Computed values

Calculations on HfZr2AuN in P4/mmm with r2SCAN yield a n(Hf 5d) per atom summed over filled states of 2.8, an occupied Hf 5d band centre relative to EF of -2.66 eV, a n(Zr 4d) per atom summed over filled states of 2.9, an occupied Zr 4d band centre relative to EF of -2.53 eV, a n(Au 5d) per atom summed over filled states of 9.5 and an occupied Au 5d band centre relative to EF of -5.05 eV.
With r²SCAN+rVV10, we obtain for RbNa2LaBr6 in R3 a n(Rb 4p) per atom summed over filled states of 6.0, a mean energy of the filled rubidium 4p states measured from the valence band edge of -8.78 eV, a n(La 5d) per atom summed over filled states of 1.6, a n(La 4f) per atom summed over filled states of 0.2, a mean energy of the filled lanthanum 4f states measured from the valence band edge of -0.56 eV and a n(Br 4p) per atom summed over filled states of 5.6.
Calculations on C22H26F6N6O8PtS2 in P-1 with r²SCAN+rVV10 yield a n(C 2p) per atom summed over filled states of 2.6, a mean energy of the filled carbon 2p states measured from the valence band edge of -5.33 eV, a n(O 2p) per atom summed over filled states of 4.6, a mean energy of the filled oxygen 2p states measured from the valence band edge of -4.02 eV, a n(S 3p) per atom summed over filled states of 1.4 and a mean energy of the filled sulfur 3p states measured from the valence band edge of -6.79 eV.
Calculations on Sm4Mg3Co2 in P2/m with r2SCAN yield a n(Sm 5d) per atom summed over filled states of 2.6, an occupied Sm 5d band centre relative to EF of -1.50 eV, a n(Co 3d) per atom summed over filled states of 7.9 and an occupied Co 3d band centre relative to EF of -1.93 eV.